Calculated properties

Crystal & Symmetry & Case & Functional & Remark & Result \\
\hline
TiAl & P4/mmm & unsupported 1.83-nm-thick nanosheet with (110) faces, made, indices of the four-atom cell, 13 atomic layers, both faces Al-terminated & RPBE on rescaled r²SCAN geometries & functionals differ widely on its moments & max. site magnetic moment 0.00 μB \\
Ni & Fm$\bar{3}$m & unsupported 0.52-nm-thick nanosheet with (100) faces, made, 3 atomic layers & RPBE on rescaled PBEsol geometries & - & max. site magnetic moment 0.74 μB; minimum local magnetic moment (negative if antiparallel to the largest) 0.66 μB; net magnetic moment per 3-atom cell (sum of atomic moments) 2.14 μB \\
Mo & Im-3m & cleavage through a sheet of La on Mo sites in the (100) plane, 2.52 La per nm² or 1 per 4 primitive cells of the plane, neutral cell, cut between atomic planes 1.58 Å apart & r2SCAN meta-GGA & r2SCAN probably overstates the clean faces' magnetism & maximum local magnetic moment at a rigid opening of 2.2 Å 0.86 μB; maximum local magnetic moment at large rigid separation 1.10 μB \\
Ge & Fd-3m & cleavage on the (100) plane, cut between atomic planes 1.42 Å apart & r2SCAN meta-GGA & - & maximum local magnetic moment at a rigid opening of 2.6 Å 0.11 μB; maximum local magnetic moment at a rigid opening of 3.6 Å 0.12 μB; maximum local magnetic moment at large rigid separation 0.12 μB \\